First-principles data

optB88-vdW predicts that cubic Y₂Si₂O₇ in Fd-3m, No. 227 (-1% axial strain in the [110] direction) has a calculated energy gap of 4.9 eV.